Computed values

crystal, space group, system, theory, solution energy of Fe on the B site [eV], solution energy of Fe on the B site at saturation [eV], Fe_B defect relaxation volume ΔV_rel [Å^3]
Ti₄BN₂, "Cmcm, no. 63", dilute Fe impurity, PBEsol, 0.45, 0.96, 5.3